Crystal; Space group; Theory; Result
Na₂PdS₂; Cmc2₁, orthorhombic; r²SCAN; "one-dimensional r.m.s. amplitude of vibration of sodium atoms at 298 K 0.142 Å; one-dimensional r.m.s. amplitude of vibration of palladium atoms at 298 K 0.092 Å; one-dimensional r.m.s. amplitude of vibration of sulfur atoms at 298 K 0.107 Å"
BaSc₃(BO₃)₄; R32, rhombohedral; r²SCAN; "one-dimensional r.m.s. amplitude of vibration of barium atoms at 298 K 0.091 Å; one-dimensional r.m.s. amplitude of vibration of scandium atoms at 298 K 0.076 Å; one-dimensional r.m.s. amplitude of vibration of boron atoms at 298 K 0.078 Å; one-dimensional r.m.s. amplitude of vibration of oxygen atoms at 298 K 0.095 Å"
ZnCrTeO6; P-31c; r²SCAN; "one-dimensional r.m.s. amplitude of vibration of zinc atoms at 298 K 0.090 Å; one-dimensional r.m.s. amplitude of vibration of chromium atoms at 298 K 0.064 Å; one-dimensional r.m.s. amplitude of vibration of tellurium atoms at 298 K 0.060 Å; one-dimensional r.m.s. amplitude of vibration of oxygen atoms at 298 K 0.075 Å"
CdBe₄Te₅; I4̄m2, tetragonal; r2SCAN+rVV10; "one-dimensional r.m.s. amplitude of vibration of cadmium atoms at 298 K 0.124 Å; one-dimensional r.m.s. amplitude of vibration of beryllium atoms at 298 K 0.105 Å; one-dimensional r.m.s. amplitude of vibration of tellurium atoms at 298 K 0.091 Å"
BaMo₂(P₂O₇)₂; C2/c, monoclinic; r2SCAN+U; "one-dimensional r.m.s. amplitude of vibration of barium atoms at 298 K 0.140 Å; one-dimensional r.m.s. amplitude of vibration of molybdenum atoms at 298 K 0.067 Å; one-dimensional r.m.s. amplitude of vibration of phosphorus atoms at 298 K 0.073 Å; one-dimensional r.m.s. amplitude of vibration of oxygen atoms at 298 K 0.101 Å"
orthorhombic FeAlO₃; -; r2SCAN+U; "one-dimensional r.m.s. amplitude of vibration of iron atoms at 298 K 0.064 Å; one-dimensional r.m.s. amplitude of vibration of aluminum atoms at 298 K 0.061 Å; one-dimensional r.m.s. amplitude of vibration of oxygen atoms at 298 K 0.069 Å"
Zn₂SiTe₄; I4̄2m, tetragonal; r2SCAN+rVV10; "one-dimensional r.m.s. amplitude of vibration of zinc atoms at 298 K 0.122 Å; one-dimensional r.m.s. amplitude of vibration of silicon atoms at 298 K 0.106 Å; one-dimensional r.m.s. amplitude of vibration of tellurium atoms at 298 K 0.109 Å"
HfTiN₂; I4₁/amd, tetragonal; r²SCAN; "one-dimensional r.m.s. amplitude of vibration of hafnium atoms at 298 K 0.050 Å; one-dimensional r.m.s. amplitude of vibration of titanium atoms at 298 K 0.068 Å; one-dimensional r.m.s. amplitude of vibration of nitrogen atoms at 298 K 0.060 Å"
BaBiO2I; Cmcm; r²SCAN; "one-dimensional r.m.s. amplitude of vibration of barium atoms at 298 K 0.104 Å; one-dimensional r.m.s. amplitude of vibration of bismuth atoms at 298 K 0.097 Å; one-dimensional r.m.s. amplitude of vibration of oxygen atoms at 298 K 0.110 Å; one-dimensional r.m.s. amplitude of vibration of iodine atoms at 298 K 0.132 Å"
Y₂Mo₃O₁₂; Pba2, orthorhombic; r²SCAN; "one-dimensional r.m.s. amplitude of vibration of yttrium atoms at 298 K 0.082 Å; one-dimensional r.m.s. amplitude of vibration of molybdenum atoms at 298 K 0.083 Å; one-dimensional r.m.s. amplitude of vibration of oxygen atoms at 298 K 0.128 Å"
stannite-type Cu₂FeGeSe₄; -; r²SCAN; "one-dimensional r.m.s. amplitude of vibration of copper atoms at 298 K 0.128 Å; one-dimensional r.m.s. amplitude of vibration of iron atoms at 298 K 0.108 Å; one-dimensional r.m.s. amplitude of vibration of germanium atoms at 298 K 0.096 Å; one-dimensional r.m.s. amplitude of vibration of selenium atoms at 298 K 0.101 Å"
NaLiNb₂O₄; P3̄m1, trigonal; r²SCAN; "one-dimensional r.m.s. amplitude of vibration of sodium atoms at 298 K 0.081 Å; one-dimensional r.m.s. amplitude of vibration of lithium atoms at 298 K 0.116 Å; one-dimensional r.m.s. amplitude of vibration of niobium atoms at 298 K 0.045 Å; one-dimensional r.m.s. amplitude of vibration of oxygen atoms at 298 K 0.063 Å"